Calculated properties

Cu$_4$ZrMg$_3$ (Im-3m, No. 229) | PBEsol | formation enthalpy: 0.00 eV atom⁻¹
ScFeO3 (Amm2) | BLYP (remark: not the ground state; doubtful: it includes the strain energy of another functional's geometry) | formation enthalpy: -2.57 eV atom⁻¹